[r2SCAN+rVV10] hydroxylated (101) face of α-cristobalite SiO₂ with 4.9 OH nm⁻² present as single silanols, band of the Si-O stretch of OH bonded to Si (mixed with the motion of the slab's own bonds; 3 modes per cell) at the reacting site before the step Hf-O-H* + ZnEt2 → Hf-O-ZnEt* + C2H6 (earlier: HfCl4 binds at O-H and loses Cl as HCl, then H2O replaces the grafted group's Cl with OH, releasing HCl (three times)), 1.6 nm² cell: mean length of the stretching bonds = 1.618 Å, Cartesian force constant between the bond's two atoms (along the bond) = 27.8 eV/Å², share of the named motion in the band = 63 %